Computed values

Mo₂TaCN₂ [Amm2, No. 38] | DFT-PBEsol (remark: doubtful: it includes the strain energy of another functional's geometry) | ΔHf: -0.89 eV/atom